DFT results

hexagonal Al5Mn (P-62m), +1% biaxial strain in the (0001) plane by MN12-SX => theoretical energy gap 0.00 eV
Sc3YO6 (R-3) by DFT (LDA) => theoretical minimum vertical band gap 4.000 eV
zircon-type O4VY by DFT-HSE06 => theoretical minimum vertical band gap 4.449 eV [experiment: band gap 3.7 eV (phosphor host, Eu activated)]
hexagonal CuHf4N2S (P-6m2) by DFT-PBEsol => lowest optical phonon frequency at Γ (imaginary shown as negative) 60.60 cm^-1
W3Nb (Pmm2) by DFT-r2SCAN => E_f 0.14 eV atom⁻¹
TaSTe (F-43m) by mBEEF => volume 24.6 Å³/atom
cubic Li3Tl (Fm-3m), at 1.5 GPa by PET-OMAD-S (machine-learned potential) => lowest optical phonon frequency at Γ (imaginary shown as negative) 200.9 cm^-1
monoclinic Ag2Cs2KRbSb2 (Pm) by r2SCANh => theoretical energy gap 1.96 eV